Calculated properties

Compound & Symmetry & Case & Functional & Remark & Result \\
\hline
ordered LaP$_{0.5}$As$_{0.5}$ & Imma, No. 74 & - & PET-OMat-S (machine-learned potential) & - & Voigt–Reuss–Hill shear modulus 38.27 GPa; E$_{Hill}$ 96.60 GPa; ω$_{max}$(Γ) of the simulation cell 242.5 cm⁻¹; energy per atom referenced to the R$\bar{3}$m atomic arrangement 2.829 meV per atom; ν$_{VRH}$ 0.262; v$_{L}$ (polycrystal) 4.625 km/s \\
OsSi$_{2}$V$_{5}$ & P$\bar{4}$m2, No. 115 & - & PET-OMat-S (machine-learned potential) & - & Voigt–Reuss–Hill shear modulus 120.8 GPa; E$_{Hill}$ 304.6 GPa; C$_{11}$ 367.3 GPa; C$_{12}$ 136.4 GPa; C$_{13}$ 117.0 GPa; C$_{33}$ 443.8 GPa \\
Ni$_{4}$Pd$_{3}$ & I4/mmm, No. 139 & - & PET-OMat-S (machine-learned potential) & - & Voigt–Reuss–Hill shear modulus 66.78 GPa; E$_{Hill}$ 178.4 GPa; C$_{11}$ 273.5 GPa; C$_{12}$ 116.9 GPa; C$_{13}$ 160.9 GPa; C$_{33}$ 211.5 GPa \\
AsCu$_{3}$S$_{3}$Se & Aem2, No. 39 & - & MACE-MPA-0 (machine-learned potential) & - & Voigt–Reuss–Hill shear modulus 21.49 GPa; E$_{Hill}$ 57.61 GPa; ω$_{max}$(Γ) of the simulation cell 289.1 cm⁻¹; energy per atom referenced to the Cm atomic arrangement -0.091 meV per atom; ν$_{VRH}$ 0.340; v$_{L}$ (polycrystal) 4.342 km/s \\
Fe$_{5}$Mn$_{2}$Pd & P4mm, No. 99 & - & MACE-MPA-0 (machine-learned potential) & - & Voigt–Reuss–Hill shear modulus 54.43 GPa; E$_{Hill}$ 141.9 GPa; C$_{11}$ 167.9 GPa; C$_{12}$ 82.84 GPa; C$_{13}$ 112.5 GPa; C$_{33}$ 135.6 GPa \\
RbSe$_{2}$Yb & P6$_{3}$/mmc, No. 194 & - & DFT (r2SCAN) & 4f levels left out & Voigt–Reuss–Hill shear modulus 25.88 GPa; E$_{Hill}$ 64.27 GPa; C$_{11}$ 78.06 GPa; C$_{12}$ 25.75 GPa; C$_{13}$ 22.40 GPa \\
AuCu$_{4}$Sr & P$\bar{6}$m2, No. 187 & - & PET-OMat-S (machine-learned potential) & - & Voigt–Reuss–Hill shear modulus 30.77 GPa; E$_{Hill}$ 82.21 GPa; C$_{11}$ 110.7 GPa; C$_{12}$ 56.36 GPa; C$_{13}$ 70.79 GPa; C$_{33}$ 148.3 GPa \\
Cu$_{2}$InTa & P4/mmm, No. 123 & - & PET-OMat-S (machine-learned potential) & - & Voigt–Reuss–Hill shear modulus 49.19 GPa; E$_{Hill}$ 129.7 GPa; C$_{11}$ 174.7 GPa; C$_{12}$ 94.62 GPa; C$_{13}$ 99.92 GPa; C$_{33}$ 140.2 GPa \\
Hg$_{3}$S$_{3}$Te$_{4}$Zn$_{4}$ & R3m, No. 160 & - & PET-OMat-S (machine-learned potential) & - & Voigt–Reuss–Hill shear modulus 16.97 GPa; E$_{Hill}$ 44.95 GPa; C$_{11}$ 62.35 GPa; C$_{12}$ 27.82 GPa; C$_{13}$ 30.09 GPa; C$_{33}$ 87.89 GPa \\
Al$_{5}$InP$_{6}$ & C222, No. 21 & - & PET-MAD-S 1.6+D3(BJ) (machine-learned potential) & - & Voigt–Reuss–Hill shear modulus 43.76 GPa; E$_{Hill}$ 110.9 GPa; ν$_{VRH}$ 0.267; calculated Vickers hardness (empirical relation) 6.608 GPa; v$_{L}$ (polycrystal) 6.924 km/s; polycrystalline shear wave velocity 3.906 km/s \\
Cs$_{3}$NbO$_{8}$ & I$\bar{4}$2m, No. 121 & lattice fixed to that of Rb$_{3}$NbO$_{8}$ & DFT (PBEsol) & - & Voigt–Reuss–Hill shear modulus 15.68 GPa; E$_{Hill}$ 43.09 GPa; C$_{11}$ 110.1 GPa; C$_{12}$ 63.40 GPa; C$_{13}$ 32.81 GPa \\
ordered WS$_{0.5}$Se$_{1.5}$ & P3m1, No. 156 & - & rev-vdW-DF2 & - & Voigt–Reuss–Hill shear modulus 39.47 GPa; E$_{Hill}$ 94.82 GPa; C$_{11}$ 204.3 GPa; C$_{12}$ 41.40 GPa; C$_{13}$ 11.33 GPa \\
Cr$_{2}$Hf$_{5}$N$_{3}$ & R$\bar{3}$m, No. 166 & - & PET-OMat-S (machine-learned potential) & - & Voigt–Reuss–Hill shear modulus 80.03 GPa; E$_{Hill}$ 204.2 GPa; C$_{11}$ 265.2 GPa; C$_{12}$ 96.49 GPa; C$_{13}$ 87.39 GPa; C$_{33}$ 295.8 GPa \\
AsC$_{4}$Nb$_{6}$P$_{3}$Ti$_{2}$ & Cm, No. 8 & - & SevenNet-0 (machine-learned potential) & - & Voigt–Reuss–Hill shear modulus 79.42 GPa; E$_{Hill}$ 209.1 GPa; ν$_{VRH}$ 0.316; v$_{L}$ (polycrystal) 6.704 km/s; polycrystalline shear wave velocity 3.476 km/s; Debye temperature from elastic wave velocities 483.8 K \\
H$_{5}$InK$_{2}$ & P4/mmm, No. 123 & - & DFT (LDA) & - & Voigt–Reuss–Hill shear modulus 12.93 GPa; E$_{Hill}$ 32.24 GPa; C$_{11}$ 40.11 GPa; C$_{12}$ 1.43 GPa; C$_{13}$ 11.95 GPa \\
BaCaBiBr & R-3m & - & SevenNet-0 (machine-learned potential) & - & Voigt–Reuss–Hill shear modulus 7.94 GPa; E$_{Hill}$ 21.69 GPa; C$_{11}$ 32.79 GPa; C$_{12}$ 22.18 GPa; C$_{13}$ 23.57 GPa; C$_{33}$ 39.37 GPa \\
AlO$_{6}$Sc$_{2}$Y & R$\bar{3}$, No. 148 & - & SevenNet-0 (machine-learned potential) & - & Voigt–Reuss–Hill shear modulus 75.91 GPa; E$_{Hill}$ 193.7 GPa; C$_{11}$ 320.6 GPa; C$_{12}$ 126.3 GPa; C$_{13}$ 61.17 GPa; C$_{33}$ 209.2 GPa \\
BiIn$_{2}$Sb & P$\bar{4}$m2, No. 115 & - & DFT (r2SCAN) & - & Voigt–Reuss–Hill shear modulus 18.72 GPa; E$_{Hill}$ 48.55 GPa; C$_{11}$ 68.29 GPa; C$_{12}$ 19.91 GPa; C$_{13}$ 31.36 GPa; C$_{33}$ 56.14 GPa \\
FeIr$_{2}$Mg & Fm$\bar{3}$m, No. 225 & - & PET-OMat-S (machine-learned potential) & - & Voigt–Reuss–Hill shear modulus 95.82 GPa; E$_{Hill}$ 248.5 GPa; C$_{11}$ 294.8 GPa; C$_{12}$ 158.0 GPa; C$_{44}$ 120.1 GPa; ν$_{VRH}$ 0.297 \\
Ge3Si2C & P3m1 & - & PET-OMAD-S (machine-learned potential) & - & Voigt–Reuss–Hill shear modulus 52.07 GPa; E$_{Hill}$ 131.1 GPa; C$_{11}$ 153.8 GPa; C$_{12}$ 56.36 GPa; C$_{13}$ 46.06 GPa; C$_{33}$ 218.1 GPa \\
AlH$_{5}$K$_{2}$ & P4/mmm, No. 123 & - & PET-OMat-S (machine-learned potential) & - & Voigt–Reuss–Hill shear modulus 13.28 GPa; E$_{Hill}$ 32.35 GPa; C$_{11}$ 38.86 GPa; C$_{12}$ 1.55 GPa; C$_{13}$ 9.39 GPa; C$_{33}$ 60.78 GPa \\
N$_{4}$PdPtY$_{4}$ & Cmmm, No. 65 & - & PET-OMat-S (machine-learned potential) & - & Voigt–Reuss–Hill shear modulus 81.02 GPa; E$_{Hill}$ 205.0 GPa; ν$_{VRH}$ 0.265; v$_{L}$ (polycrystal) 5.700 km/s; polycrystalline shear wave velocity 3.222 km/s; Debye temperature from elastic wave velocities 430.9 K \\
Hf$_{5}$WZn$_{2}$ & I4/mmm, No. 139 & - & HISS & doubtful: the cell is unstable against strain in DFT & Voigt–Reuss–Hill shear modulus 67.91 GPa; E$_{Hill}$ 174.4 GPa; C$_{11}$ 219.5 GPa; C$_{12}$ 74.93 GPa; C$_{13}$ 113.5 GPa; C$_{33}$ 169.0 GPa \\
Co3Ni3Pd2 & Pmmm & - & EAM (force field) & - & Voigt–Reuss–Hill shear modulus 56.12 GPa; E$_{Hill}$ 151.1 GPa; ν$_{VRH}$ 0.346; v$_{L}$ (polycrystal) 4.970 km/s; polycrystalline shear wave velocity 2.409 km/s; Debye temperature from elastic wave velocities 350.7 K \\
AuLaSi & P6$_{3}$mc, No. 186 & - & SevenNet-l3i5 (machine-learned potential) & doubtful & Voigt–Reuss–Hill shear modulus 30.23 GPa; E$_{Hill}$ 80.83 GPa; C$_{11}$ 143.5 GPa; C$_{12}$ 81.11 GPa; C$_{13}$ 56.38 GPa; C$_{33}$ 96.14 GPa \\
P$_{4}$Zr$_{3}$ & I$\bar{4}$3d, No. 220 & - & SevenNet-l3i5 (machine-learned potential) & - & Voigt–Reuss–Hill shear modulus 43.08 GPa; E$_{Hill}$ 117.9 GPa; C$_{11}$ 203.4 GPa; C$_{12}$ 123.3 GPa; C$_{44}$ 45.22 GPa; ν$_{VRH}$ 0.369 \\
Mo2Ag2NiAl3 & P4mm & - & PET-OMat-S (machine-learned potential) & - & Voigt–Reuss–Hill shear modulus 51.65 GPa; E$_{Hill}$ 138.0 GPa; C$_{11}$ 185.4 GPa; C$_{12}$ 151.2 GPa; C$_{13}$ 101.2 GPa; C$_{33}$ 187.7 GPa \\
ordered Ta$_{0.625}$Nb$_{0.375}$N & Amm2, No. 38 & - & MACE-MPA-0 (machine-learned potential) & - & Voigt–Reuss–Hill shear modulus 174.2 GPa; E$_{Hill}$ 448.3 GPa; ν$_{VRH}$ 0.286; v$_{L}$ (polycrystal) 6.844 km/s; polycrystalline shear wave velocity 3.744 km/s; Debye temperature from elastic wave velocities 562.0 K \\
Co$_{3}$MnW & Cc, No. 9 & - & PET-OMat-S (machine-learned potential) & - & Voigt–Reuss–Hill shear modulus 60.26 GPa; E$_{Hill}$ 163.2 GPa; ν$_{VRH}$ 0.354; v$_{L}$ (polycrystal) 4.816 km/s; polycrystalline shear wave velocity 2.291 km/s; Debye temperature from elastic wave velocities 334.9 K \\
HgK$_{2}$Se$_{4}$Ti & I$\bar{4}$2m, No. 121 & - & MACE-MPA-0+D3(BJ) (machine-learned potential) & - & Voigt–Reuss–Hill shear modulus 10.83 GPa; E$_{Hill}$ 28.39 GPa; C$_{11}$ 42.00 GPa; C$_{12}$ 15.63 GPa; C$_{13}$ 12.90 GPa; C$_{33}$ 59.58 GPa \\
MgCd3S2Se2 & R3m & - & PET-OMat-S (machine-learned potential) & - & Voigt–Reuss–Hill shear modulus 16.86 GPa; E$_{Hill}$ 45.34 GPa; C$_{11}$ 75.79 GPa; C$_{12}$ 37.14 GPa; C$_{13}$ 32.74 GPa; C$_{33}$ 80.75 GPa \\
HgKSe & C2/m, No. 12 & - & MACE-MPA-0 (machine-learned potential) & - & Voigt–Reuss–Hill shear modulus 7.91 GPa; E$_{Hill}$ 21.27 GPa; ν$_{VRH}$ 0.344; v$_{L}$ (polycrystal) 2.460 km/s; polycrystalline shear wave velocity 1.199 km/s; Debye temperature from elastic wave velocities 126.3 K \\